DFT results

PET-OMat-S (machine-learned potential) gives TiMo2Ru [F-43m] (at 9 GPa) a mean atomic volume of 15 A^3/atom.